Calculated properties

Q: What does DFT-HSE06 give for a (010)-oriented surface of orthorhombic V2Ru2Ga [No. 63] (thickness t = 10.6 Å)?
A: The density of states within about 0.2 eV of the Fermi energy is 0.595 states/eV per atom.